Simulation summary

- (V_O + 2H) defect near the interface of Al2O3 with the GaN(0001) substrate, 2.7 Å from the Ga-face GaN (0001) interface (interface 1) into the amorphous Al2O3: r²SCAN (remark: one site in one model; the same calculation in HSE06 missed its lab check) E_t − E_v (+2/0), GaN 1.68 eV